Computed values

[PBEsol] Y2AuCu (P4/mmm): bulk modulus = 88 GPa